{"compound": "α-quartz SiO2(10-10) slab with vicinal silanols at 7.6 per nm²", "system": "gain peak (mostly the O-H stretch of hydrogen-bonded OH bonded to Hf and Si; the lower in wavenumber of 2 such) in the infrared difference spectrum (after less before, reacting groups only, field normal to the surface, 20 cm-1 line width) of the step O-H* + HfCl4 → O-HfCl3* + HCl, cell area 1.3 nm²", "method": "r2SCAN+rVV10", "remark": "not checked against measurements; the product may have lower forms", "IR intensity increase ΔI per cell, as one line of the same peak height [km/mol]": 2.9}